{"formula": "SrPd4Si4(101) surface", "sg": "I4/m, no. 87", "case": "8.0 Å film", "xc": "r2SCAN meta-GGA", "density of states within about 0.2 eV of the Fermi level [states/eV per atom]": 0.342}
{"formula": "Sc6Te2Se(010) surface", "sg": "C2/m, no. 12", "case": "3.8 Å film", "xc": "r2SCAN meta-GGA", "density of states within about 0.2 eV of the Fermi level [states/eV per atom]": 1.240}
{"formula": "HfZr2MoC4(010) surface", "sg": "C2/m, no. 12", "case": "8.1 Å film", "xc": "r2SCAN meta-GGA", "density of states within about 0.2 eV of the Fermi level [states/eV per atom]": 0.340}
{"formula": "PdAg4Sn", "sg": "C2/m", "case": "(010) surface, 6.4 Å film", "xc": "r2SCAN meta-GGA", "density of states within about 0.2 eV of the Fermi level [states/eV per atom]": 0.357}
{"formula": "Y2TeSe", "sg": "P63/mmc", "case": "(11-20) surface, 8.2 Å film", "xc": "DFT (PBEsol)", "density of states within about 0.2 eV of the Fermi level [states/eV per atom]": 0.746}
{"formula": "Cu5Ge(100) surface", "sg": "C2/m, no. 12", "case": "3.8 Å film", "xc": "HSE12s", "density of states within about 0.2 eV of the Fermi level [states/eV per atom]": 0.225}
{"formula": "RhAl8", "sg": "I4/mmm, no. 139", "xc": "r²SCAN+SOC", "density of states within about 0.2 eV of the Fermi level [states/eV per atom]": 0.452}
{"formula": "MnFe2Ni2", "sg": "R-3m, no. 166", "xc": "DFT (PBEsol)", "density of states within about 0.2 eV of the Fermi level [states/eV per atom]": 1.324, "spin polarisation near the Fermi level [%]": 10.14, "shear modulus (Hill average) [GPa]": 63.38, "Young's modulus (Hill average) [GPa]": 171.7, "elastic constant C11 [GPa]": 343.9, "elastic constant C12 [GPa]": 123.6}
{"formula": "La6AuAg2", "sg": "P-3m1", "case": "(10-11) surface, 8.5 Å film", "xc": "MS1", "density of states within about 0.2 eV of the Fermi level [states/eV per atom]": 1.237}
{"formula": "La2Sc2Bi2P(100) surface", "sg": "I4/mmm, no. 139", "case": "12.1 Å film", "xc": "DFT (PBEsol)", "density of states within about 0.2 eV of the Fermi level [states/eV per atom]": 1.031}
{"formula": "CaPd4P2(001) surface", "sg": "P42/mnm, no. 136", "case": "9.2 Å film", "xc": "HSE06 hybrid DFT", "density of states within about 0.2 eV of the Fermi level [states/eV per atom]": 0.446}
{"formula": "MgRh2Al", "sg": "P4/mmm", "case": "(110) surface, 8.5 Å film", "xc": "r2SCAN meta-GGA", "density of states within about 0.2 eV of the Fermi level [states/eV per atom]": 0.503}
{"formula": "ScHf3Pt2(010) surface", "sg": "Pmc21, no. 26", "case": "8.1 Å film", "xc": "r2SCAN meta-GGA", "density of states within about 0.2 eV of the Fermi level [states/eV per atom]": 0.986}
{"formula": "SrAu2Cu", "sg": "R-3m, no. 166", "xc": "HISS", "density of states within about 0.2 eV of the Fermi level [states/eV per atom]": 0.220, "mean Fermi velocity [10⁵ m/s]": 9.878}
{"formula": "Zr3Co2PtAl3", "sg": "P-62m, no. 189", "xc": "r2SCAN meta-GGA", "density of states within about 0.2 eV of the Fermi level [states/eV per atom]": 0.535}
{"formula": "PrPd2Si2(100) surface", "sg": "I4/mmm, no. 139", "case": "4.1 Å film", "xc": "GAM", "remark": "not the ground state", "density of states within about 0.2 eV of the Fermi level [states/eV per atom]": 2.402, "spin polarisation near the Fermi level [%]": 65.19, "largest spin moment on one atom [μB]": 2.389}
{"formula": "Sc3NiAl3Si2", "case": "(10-10) film, about 11 Å thick (on the ordered crystal's own axes), with Ti for the outermost Sc", "xc": "WC", "density of states within about 0.2 eV of the Fermi level [states/eV per atom]": 0.569}
{"formula": "Co2Ag3Al3", "sg": "Cm, no. 8", "xc": "DFT (PBEsol)", "density of states within about 0.2 eV of the Fermi level [states/eV per atom]": 0.576, "spin polarisation near the Fermi level [%]": -27.93, "largest spin moment on one atom [μB]": 1.062}
{"formula": "Co2PdNi5(11-20) surface", "sg": "R3m, no. 160", "case": "5.0 Å film", "xc": "r2SCAN meta-GGA", "density of states within about 0.2 eV of the Fermi level [states/eV per atom]": 0.820, "spin polarisation near the Fermi level [%]": -63.60, "largest spin moment on one atom [μB]": 2.151}
{"formula": "RhPt2Al3", "case": "film with its surfaces parallel to the (110) planes, about 8 Å thick, with Ru for the outermost Al", "xc": "HSE06 hybrid DFT", "density of states within about 0.2 eV of the Fermi level [states/eV per atom]": 0.394, "spin polarisation near the Fermi level [%]": -10.08, "largest spin moment on one atom [μB]": 2.185}
{"formula": "ZrInTe(100) surface", "sg": "I4/mmm, no. 139", "case": "6.0 Å film", "xc": "DFT (PBEsol)", "remark": "doubtful", "density of states within about 0.2 eV of the Fermi level [states/eV per atom]": 0.872}
{"formula": "L21 ScCu2Al", "xc": "rVV10", "density of states within about 0.2 eV of the Fermi level [states/eV per atom]": 0.394, "mean Fermi velocity [10⁵ m/s]": 5.599}
{"formula": "gadolinium bismuthide(001) surface", "sg": "Fm-3m, no. 225", "case": "12.6 Å film", "xc": "DFT (PBEsol)", "density of states within about 0.2 eV of the Fermi level [states/eV per atom]": 0.429, "spin polarisation near the Fermi level [%]": -55.97, "largest spin moment on one atom [μB]": 6.785}
{"formula": "PtNi2Cu3(11-20) surface", "sg": "P-6m2, no. 187", "case": "3.9 Å film", "xc": "DFT (PBEsol)", "density of states within about 0.2 eV of the Fermi level [states/eV per atom]": 1.102, "spin polarisation near the Fermi level [%]": -51.17, "largest spin moment on one atom [μB]": 0.654}